1. OH-terminated amorphous SiO2 (4.1 OH nm⁻²), reaction O-[C3H9Si]* + Si(OH)(OtBu)3 → O-Si(OtBu)3* + [C3H9Si]OH (Si(OH)(OtBu)3 = tris(tert-butoxy)(hydroxy)silane) at a full inhibitor layer of (dimethylamino)trimethylsilane (bound by SiMe3(NMe2) + H* → SiC3H9* + C2H7N; 2.8 per nm²), less one molecule per cell,, 1.45 nm² supercell: HSE06-D3(BJ)//r2SCAN+rVV10 (remark: not checked against measurements; one patch of a glass that a learned potential made; the slab has a lower form) energy change of reaction from isolated reactants to adsorbed products 0.15 eV, reaction energy including product desorption, relative to the separated reactants 0.46 eV